- reaction of GeCl(OH)2–OGeH3 (model compound for GeO2) with HF and the H3O⁺ ion that cleaves the Ge–O linkage in water, extra explicit H2O: 3, etchant: 1 mol/L, preassociated, mechanism: associative: PBE0-D3(BJ)/SMD//B3LYP-D4 (remark: this method missed its lab check; the change with temperature is unreliable) base-10 logarithm of the per-bond Eyring rate in s⁻¹ at 80 °C and a pre-associated etchant concentration of 1 mol L⁻¹ 5.0
- aqueous cleavage of the Si-O bond of Si(OH)-O at a corner of the cube Si8O12, whose other corners bear H (a cluster model of SiO2) by HF with H3O⁺, extra explicit H2O: 3, etchant: 1 mol/L, preassociated, mechanism: associative: PBE0-D3(BJ)/SMD//B3LYP-D4 (remark: this method missed its lab check; the change with temperature is unreliable) base-10 logarithm of the per-bond Eyring rate in s⁻¹ at 80 °C and a pre-associated etchant concentration of 1 mol L⁻¹ -2.0
- Si–O bond cleavage in Si(OH)3-OSi(OH)3 (a cluster model of SiO2) by F⁻ in aqueous solution, 6 additional explicit water molecules, 1 M etchant, associative mechanism: LC-ωPBE-D3(BJ)/SMD//B3LYP-D4 (remark: this method missed its lab check; the change with temperature is unreliable) common logarithm of the transition-state theory (TST) rate per bond per second in 1 molar etchant at 80 °C 4.0
- reaction of HF with the Si(OH)2O(SiH2O) ring (a cluster representing strained SiO2) in water that breaks the Si–O bond of Si(OH)2-O, 3 additional explicit water molecules, 1 M etchant, associative mechanism: r2SCAN-D4/SMD//B3LYP-D4 (remark: this method missed its lab check; the change with temperature is unreliable) common logarithm of the transition-state theory (TST) rate per bond per second in 1 molar etchant at 80 °C 7.9
- reaction of F⁻ with the SiGe oxide cluster model Ge(OH)2F-OSiH3 that breaks the Ge–O bond in aqueous solution, 3 additional explicit water molecules, 1 M etchant, associative mechanism: r2SCAN-D4/SMD//B3LYP-D4 (remark: this method missed its lab check; the change with temperature is unreliable) common logarithm of the transition-state theory (TST) rate per bond per second in 1 molar etchant at 80 °C 6.4
- P-O acid hydrolysis of PH(O)(OCH2CH3)-OCH2CH3 by H3O⁺(aq), 3 additional explicit water molecules, 1 M etchant, associative mechanism: DLPNO-CCSD(T)/CBS//B3LYP-D4 plus ωB97M-V/SMD solvation (remark: this method missed its lab check; the change with temperature is unreliable; a lower path may exist; probably too high, as the hydronium must stay beside the bond) common logarithm of the transition-state theory (TST) rate per bond per second in 1 molar etchant at 80 °C -6.7, common logarithm of the transition-state theory (TST) rate per bond per second in 1 molar etchant at 160 °C -4.7
- aqueous germanium–hydrogen bond oxidation in the GeH2(SiH3)–H cluster model of SiGe with H2O2 as the oxidant, 3 additional explicit water molecules, 1 M etchant, single-step oxidation: DLPNO-CCSD(T)/CBS//B3LYP-D4 plus ωB97M-V/SMD solvation (remark: this method missed its lab check; the change with temperature is unreliable; B3LYP-D4 and ωB97M-V disagree, so the saddle may be misplaced; ωB97M-V's barriers for Ge and SiGe are far above those from measured etch rates) common logarithm of the transition-state theory (TST) rate per bond per second in 1 molar etchant at 80 °C -9.1
- reaction of HF with Ge(SiH3)3–SiH3 (model compound for SiGe) that cleaves the Ge–Si linkage in aqueous solution, 3 extra explicit H2O, [etchant] = 1 M, direct route, no adduct: r2SCAN-D4/SMD//B3LYP-D4 (remark: this method missed its lab check; the change with temperature is unreliable; ωB97M-V's barriers for Ge and SiGe are far above those from measured etch rates) common logarithm of the transition-state theory (TST) rate per bond per second in 1 molar etchant at 80 °C -17.9
- aqueous oxidation of the Si-Si bond of Si(OH)3-SiH3 (a cluster model of silicon) by peracetic acid with HF, multi-step oxidation pathway, 3 extra explicit waters, 1 mol L⁻¹ pre-associated etchant: ωB97M-V/C-PCM//B3LYP-D4 (remark: this method missed its lab check; the change with temperature is unreliable) base-10 logarithm of the per-bond Eyring rate in s⁻¹ at 80 °C and a pre-associated etchant concentration of 1 mol L⁻¹ -1.6
- Si-O bond breaking by HF2⁻(aq) in SiO2 modeled as a Si(OH)3-OSi(OH)3 cluster, 6 additional explicit water molecules, 1 M etchant, associative mechanism: LC-ωPBE-D3(BJ)/SMD//B3LYP-D4 (remark: this method missed its lab check; the change with temperature is unreliable) common logarithm of the transition-state theory (TST) rate per bond per second in 1 molar etchant at 80 °C 4.2
- the aqueous oxidation of the Si-Ge bond of SiF3-GeH3 (a cluster model of SiGe) by peracetic acid, 3 further explicit waters, etchant at 1 mol/L, multistep oxidation: PBE0-D3(BJ)/SMD//B3LYP-D4 (remark: this method missed its lab check; the change with temperature is unreliable; ωB97M-V's barriers for Ge and SiGe are far above those from measured etch rates) common logarithm of the transition-state theory (TST) rate per bond per second in 1 molar etchant at 80 °C 6.0
- the aqueous cleavage of the Si-O bond of Si(CH3)2(OH)-OH (a cluster model of a low-k organosilicate) by H3PO4, 3 further explicit waters, etchant at 1 mol/L, direct path with no adduct: r2SCAN-D4/SMD//B3LYP-D4 (remark: this method missed its lab check; the change with temperature is unreliable) common logarithm of the transition-state theory (TST) rate per bond per second in 1 molar etchant at 80 °C -1.6, common logarithm of the transition-state theory (TST) rate per bond per second in 1 molar etchant at 160 °C -0.8
- hydrolysis of the Si-Si bond in SiF3-SiH3 (a cluster model of silicon) in aqueous solution, associative reaction in pure water with 3 more waters included explicitly: r2SCAN-D4/SMD//B3LYP-D4 (remark: this method missed its lab check; the change with temperature is unreliable) log10 of the Eyring rate constant per bond (s⁻¹) in pure water at 80 °C -1.5, log10 of the Eyring rate constant per bond (s⁻¹) in pure water at 160 °C -0.3
- Ge-Si bond breaking by HF2⁻(aq) in SiGe modeled as a GeH2(OH)-SiH3 cluster, 3 extra explicit H2O, [etchant] = 1 M, direct route, no adduct: r2SCAN-D4/SMD//B3LYP-D4 (remark: this method missed its lab check; the change with temperature is unreliable; ωB97M-V's barriers for Ge and SiGe are far above those from measured etch rates) common logarithm of the transition-state theory (TST) rate per bond per second in 1 molar etchant at 80 °C -9.0
- the aqueous cleavage of the Si-N bond of SiF3-NHSiH3 (a cluster model of silicon nitride) by water (helped by H3PO4), 3 further explicit waters, etchant at 1 mol/L, associative path: LC-ωPBE-D3(BJ)/SMD//B3LYP-D4 (remark: this method missed its lab check; the change with temperature is unreliable; ωB97M-V's Si-N barriers are far below those from measured etch rates) common logarithm of the transition-state theory (TST) rate per bond per second in 1 molar etchant at 80 °C 6.4, common logarithm of the transition-state theory (TST) rate per bond per second in 1 molar etchant at 160 °C 5.8
- aqueous cleavage of the Hf-O bond of Hf(OH)3-OHf(OH)3 (a cluster model of HfO2) by oxalic acid, 3 added explicit waters, c(etchant) = 1 mol/L, via initial addition of the new group to the metal: r2SCAN-D4/SMD//B3LYP-D4 (remark: this method missed its lab check; the change with temperature is unreliable; rough, as its top isn't a saddle; the metal has fewer neighbors than in many solids, so may react far more easily than its film; the metal may hold too few waters; ωB97M-V's barriers on metals are below measured ones; forms with a further bridge, which can be much lower, were left out) common logarithm of the transition-state theory (TST) rate per bond per second in 1 molar etchant at 80 °C 3.6
- reaction in water in which HF, acting with HCl, cleaves the Si–O bond of a Si(OH)2F-OSi(OH)3 cluster used to model SiO2, extra explicit H2O: 3, etchant: 1 mol/L, preassociated, mechanism: associative: ωB97M-V/C-PCM//B3LYP-D4 (remark: this method missed its lab check; the change with temperature is unreliable) base-10 logarithm of the per-bond Eyring rate in s⁻¹ at 80 °C and a pre-associated etchant concentration of 1 mol L⁻¹ 5.5
- Si(NH2)2F-NHSiH3 + HF reaction in water (Si–N bond breaking, silicon nitride cluster model), 1 further explicit water, etchant at 1 mol/L, associative path: ωB97M-V/C-PCM//B3LYP-D4 (remark: this method missed its lab check; the change with temperature is unreliable; probably overstates the barrier, as another protonated group would leave first; ωB97M-V's Si-N barriers are far below those from measured etch rates) common logarithm of the transition-state theory (TST) rate per bond per second in 1 molar etchant at 80 °C 0.2
- aqueous cleavage of the Ge-Ge bond of GeH3-GeH3 (a cluster model of germanium) by HF, 3 extra explicit H2O, [etchant] = 1 M, direct route, no adduct: PBE0-D3(BJ)/SMD//B3LYP-D4 (remark: this method missed its lab check; the change with temperature is unreliable; ωB97M-V's barriers for Ge and SiGe are far above those from measured etch rates) common logarithm of the transition-state theory (TST) rate per bond per second in 1 molar etchant at 80 °C -11.7
- the aqueous cleavage of the Si-H bond of SiH(SiH3)2-H (a cluster model of silicon) by acid hydrolysis with H3O⁺, 3 further explicit waters, etchant at 1 mol/L, direct path with no adduct: ωB97M-V/C-PCM//B3LYP-D4 (remark: this method missed its lab check; the change with temperature is unreliable; probably too high, as the hydronium must stay beside the bond) common logarithm of the transition-state theory (TST) rate per bond per second in 1 molar etchant at 80 °C -9.2, common logarithm of the transition-state theory (TST) rate per bond per second in 1 molar etchant at 160 °C -6.8
- aqueous cleavage of the Ge-H bond of GeH(GeH3)2-H (a cluster model of germanium) by water (helped by ethylenediamine), 3 additional explicit water molecules, 1 M etchant, associative mechanism: PBE0-D3(BJ)/SMD//B3LYP-D4 (remark: this method missed its lab check; the change with temperature is unreliable; rough, as its top isn't a saddle; ωB97M-V's barriers for Ge and SiGe are far above those from measured etch rates) common logarithm of the transition-state theory (TST) rate per bond per second in 1 molar etchant at 80 °C -10.3
- the aqueous cleavage of the Si-N bond of SiF3-N(SiH3)2 (a cluster model of silicon nitride) by H2SO4, 3 further explicit waters, etchant at 1 mol/L, its parts already together, associative path: ωB97M-V/C-PCM//B3LYP-D4 (remark: this method missed its lab check; the change with temperature is unreliable; ωB97M-V's Si-N barriers are far below those from measured etch rates) base-10 logarithm of the per-bond Eyring rate in s⁻¹ at 80 °C and a pre-associated etchant concentration of 1 mol L⁻¹ 3.6, base-10 logarithm of the per-bond Eyring rate in s⁻¹ at 160 °C and a pre-associated etchant concentration of 1 mol L⁻¹ 3.2
- aqueous cleavage of the Al-O bond of [Al(OH)(H2O)4-OH2]²⁺ by water, water exchange in pure water, 3 additional explicit water molecules: DLPNO-CCSD(T)/CBS//B3LYP-D4 plus ωB97M-V/SMD solvation (remark: this method missed its lab check; the change with temperature is unreliable; continuum solvation is poor at so high a charge; ωB97M-V's barriers on metals are below measured ones) log10 of the Eyring rate constant per bond (s⁻¹) in pure water at 80 °C 8.7, log10 of the Eyring rate constant per bond (s⁻¹) in pure water at 160 °C 8.1
- H3O⁺-promoted hydrolysis of the Si–N bond of the Si3N4 model cluster Si(NH2)2(OH)-NH2 in water, 3 additional explicit water molecules, 1 M etchant, associative mechanism: ωB97M-V/C-PCM//B3LYP-D4 (remark: this method missed its lab check; the change with temperature is unreliable; ωB97M-V's Si-N barriers are far below those from measured etch rates) common logarithm of the transition-state theory (TST) rate per bond per second in 1 molar etchant at 80 °C 8.7, common logarithm of the transition-state theory (TST) rate per bond per second in 1 molar etchant at 160 °C 9.0
- aqueous Ge–Si scission in a Ge(SiH3)(OH)2-SiH3 cluster used to model SiGe (H2O as the attacking species, F⁻ as the assisting anion), 3 additional explicit water molecules, 1 M etchant, associative mechanism: PBE0-D3(BJ)/SMD//B3LYP-D4 (remark: this method missed its lab check; the change with temperature is unreliable; ωB97M-V's barriers for Ge and SiGe are far above those from measured etch rates) common logarithm of the transition-state theory (TST) rate per bond per second in 1 molar etchant at 80 °C -7.8
- reaction in water in which the HO2⁻ anion oxidizes the Ge–H bond of the Ge cluster model Ge(GeH3)(OH)2-H, stepwise oxidation mechanism, 3 additional explicit waters, etchant concentration 1 mol/L: ωB97M-V/C-PCM//B3LYP-D4 (remark: this method missed its lab check; the change with temperature is unreliable; probably too high, as this functional overestimates saddles with a long O-O bond; ωB97M-V's barriers for Ge and SiGe are far above those from measured etch rates) common logarithm of the transition-state theory (TST) rate per bond per second in 1 molar etchant at 80 °C -2.6
- aqueous cleavage of the Sn-O bond of Sn(OH)3-OSn(OH)3 (a cluster model of SnO2) by oxalic acid, 3 added explicit waters, c(etchant) = 1 mol/L, via initial addition of the new group to the metal: LC-ωPBE-D3(BJ)/SMD//B3LYP-D4 (remark: this method missed its lab check; the change with temperature is unreliable; rough, as its top isn't a saddle; the metal has fewer neighbors than in many solids, so may react far more easily than its film; the metal may hold too few waters; ωB97M-V's barriers on metals are below measured ones; forms with a further bridge, which can be much lower, were left out) common logarithm of the transition-state theory (TST) rate per bond per second in 1 molar etchant at 80 °C 3.9
- Si(OH)F-Si + HF reaction in water (Si–Si cleavage, (100)-like edge of the H-capped Si10 cage), 3 additional explicit water molecules, 1 M etchant, associative mechanism: PBE0-D3(BJ)/SMD//B3LYP-D4 (remark: this method missed its lab check; the change with temperature is unreliable) common logarithm of the transition-state theory (TST) rate per bond per second in 1 molar etchant at 80 °C 2.9
- the aqueous cleavage of the Ge-Ge bond of Ge(GeH3)3-GeH3 (a cluster model of germanium) by water, 3 further explicit waters, in pure water, direct path with no adduct: LC-ωPBE-D3(BJ)/SMD//B3LYP-D4 (remark: this method missed its lab check; the change with temperature is unreliable; rough, as its top isn't a saddle; ωB97M-V's barriers for Ge and SiGe are far above those from measured etch rates) log10 of the Eyring rate constant per bond (s⁻¹) in pure water at 80 °C -17.8, log10 of the Eyring rate constant per bond (s⁻¹) in pure water at 160 °C -13.4
- aqueous cleavage of the Si-N bond of Si(OH)2-NH in the ring Si(OH)2NH(SiH2NH)2 (a cluster model of silicon nitride) by water, 3 additional explicit water molecules, pure water, direct pathway without an adduct: LC-ωPBE-D3(BJ)/SMD//B3LYP-D4 (remark: this method missed its lab check; the change with temperature is unreliable; ωB97M-V's Si-N barriers are far below those from measured etch rates) log10 of the Eyring rate constant per bond (s⁻¹) in pure water at 80 °C -2.5, log10 of the Eyring rate constant per bond (s⁻¹) in pure water at 160 °C -1.2
- neutral Si–O bond hydrolysis in Si(OSiH3)3–OSiH3 (SiO2 cluster model) in water, associative reaction in pure water with 3 more waters included explicitly: ωB97M-V/C-PCM//B3LYP-D4 (remark: this method missed its lab check; the change with temperature is unreliable) log10 of the Eyring rate constant per bond (s⁻¹) in pure water at 80 °C -3.3, log10 of the Eyring rate constant per bond (s⁻¹) in pure water at 160 °C -2.3
- aqueous oxidation of the Ge-Ge bond of GeH3-GeH3 (a cluster model of germanium) by peracetic acid, 3 additional explicit water molecules, 1 M etchant, single-step oxidation: LC-ωPBE-D3(BJ)/SMD//B3LYP-D4 (remark: this method missed its lab check; the change with temperature is unreliable; B3LYP-D4 and ωB97M-V disagree, so the saddle may be misplaced; ωB97M-V's barriers for Ge and SiGe are far above those from measured etch rates) common logarithm of the transition-state theory (TST) rate per bond per second in 1 molar etchant at 80 °C -15.6